{"formula": "Fd-3m MgCu2(111) on Ima2 Sr2In2O5(100)", "xc": "r2SCAN+rVV10", "shortest distance across [Å]": 1.89, "interface dipole [eV]": -0.995}
{"formula": "P4/nmm InBi(001) on Fm-3m BaSe(100)", "xc": "r2SCAN+rVV10", "shortest distance across [Å]": 3.51, "interface dipole [eV]": 0.625}
{"formula": "Zr5Si3(10-10) [P6_3/mcm] grown on GaN(11-20) [P6_3mc]", "xc": "r2SCAN+rVV10", "shortest distance across [Å]": 2.37, "interface dipole [eV]": -0.772}
{"formula": "PtCoO2(0001) [R-3m] grown on Rb3AuO(110) [Pm-3m]", "xc": "r2SCAN+rVV10", "shortest distance across [Å]": 2.66, "interface dipole [eV]": 6.17}
{"formula": "HfH2(101) [I4/mmm] grown on Ar(111) [Fm-3m], lattice match 4", "xc": "r2SCAN+rVV10", "shortest distance across [Å]": 3.25, "interface dipole [eV]": 0.251}
{"formula": "I4/mmm TaNi2(110) on P63/mmc WSe2(0001)", "xc": "r2SCAN+rVV10", "shortest distance across [Å]": 2.37, "interface dipole [eV]": 0.603}
{"formula": "C2/c Cu6Sn5(001) on P4/ncc Sr3SiO5(100)", "xc": "r2SCAN+rVV10", "shortest distance across [Å]": 1.93, "interface dipole [eV]": 2.34}
{"formula": "TiN(100) [Fm-3m] grown on Cs2PbCl6(100) [Fm-3m]", "xc": "r2SCAN+rVV10", "shortest distance across [Å]": 2.33, "interface dipole [eV]": -2.13}
{"formula": "Sc3InN(111) [Pm-3m] grown on ZrS2(0001) [P-3m1]", "xc": "r2SCAN+rVV10", "shortest distance across [Å]": 2.56, "interface dipole [eV]": -1.38}
{"formula": "LuS(100) [Fm-3m] grown on Ga2Se3(010) [Cc]", "xc": "r2SCAN+rVV10", "shortest distance across [Å]": 2.79, "interface dipole [eV]": -1.57}
{"formula": "Cu(111) [Fm-3m] grown on ZnSiAs2(110) [I-42d]", "xc": "r2SCAN+rVV10", "shortest distance across [Å]": 2.30, "interface dipole [eV]": 0.200}
{"formula": "I4/mmm TiH2(101) on Pmc21 ScAlN2(010) [wurtzite (10-10)]", "xc": "r2SCAN+rVV10", "shortest distance across [Å]": 1.99, "interface dipole [eV]": 2.21}